Computed values

We ran r2SCAN+rVV10 on SrPdIn2 (Cmcm) and found that its shear modulus is 27 GPa and its Young's modulus is 71 GPa. When YCu2 (Imma) is calculated with r2SCAN meta-GGA, the shear modulus is 18 GPa and the Young's modulus is 52 GPa. When AgGe63 (P-43m) is calculated with r2SCAN meta-GGA, the shear modulus is 40 GPa and the Young's modulus is 101 GPa. We ran r2SCAN meta-GGA on Y3O (R-3c) and found that its shear modulus is 35 GPa and its Young's modulus is 91 GPa. We ran r2SCAN+U on NbWO5 (P-1) and found that its shear modulus is 77 GPa and its Young's modulus is 189 GPa. We ran r2SCAN meta-GGA on HfCo2Si2 (I4/mmm) and found that its shear modulus is 123 GPa and its Young's modulus is 309 GPa. We ran r2SCAN+U on perovskite ScVO3 and found that its shear modulus is 82 GPa and its Young's modulus is 217 GPa. When Tb2Er3Si4 (P21/c) is calculated with r2SCAN meta-GGA, the shear modulus is 48 GPa and the Young's modulus is 120 GPa. We ran r2SCAN meta-GGA on Hf5Re4Cu (P4/mmm) and found that its shear modulus is 75 GPa and its Young's modulus is 198 GPa. When K3In2Te4 (Pnnm) is calculated with r2SCAN meta-GGA, the shear modulus is 9 GPa and the Young's modulus is 24 GPa. We ran r2SCAN+rVV10 on ZrAuIn (P-62m) and found that its shear modulus is 45 GPa and its Young's modulus is 122 GPa. When Ti3Si (P42/n) is calculated with r2SCAN meta-GGA, the shear modulus is 72 GPa and the Young's modulus is 182 GPa. When Zr2PtAl3 (P63/mmc) is calculated with r2SCAN meta-GGA, the shear modulus is 93 GPa and the Young's modulus is 230 GPa. We ran r2SCAN meta-GGA on Sr2Ir2Ge (C2/c) and found that its shear modulus is 37 GPa and its Young's modulus is 97 GPa. When Sc2Ni2Sn (P4/mbm) is calculated with r2SCAN meta-GGA, the shear modulus is 44 GPa and the Young's modulus is 117 GPa. When WNi3 (Pmmn) is calculated with DFT (PBEsol), the shear modulus is 109 GPa and the Young's modulus is 288 GPa. We ran r2SCAN meta-GGA on In4GeSb2Te (I-4) and found that its shear modulus is 22 GPa and its Young's modulus is 56 GPa. When antifluorite Be2C is calculated with r2SCAN+rVV10, the shear modulus is 244 GPa and the Young's modulus is 526 GPa. Experiment gives it a Young's modulus of 350 GPa. We ran r2SCAN meta-GGA on V2SnC MAX phase and found that its shear modulus is 80 GPa and its Young's modulus is 201 GPa. We ran r2SCAN meta-GGA on Lu5Si4 (P41212) and found that its shear modulus is 54 GPa and its Young's modulus is 135 GPa. We ran r2SCAN meta-GGA on HfGaGe (Cmcm) and found that its shear modulus is 76 GPa and its Young's modulus is 188 GPa. When Y2NiGe (Amm2) is calculated with r2SCAN meta-GGA, the shear modulus is 41 GPa and the Young's modulus is 106 GPa. We ran r2SCAN+rVV10 on Hf3ZnC2 (P63/mmc) and found that its shear modulus is 105 GPa and its Young's modulus is 259 GPa. We ran r2SCAN+rVV10 on In4SbAs3 (P-43m) and found that its shear modulus is 26 GPa and its Young's modulus is 68 GPa.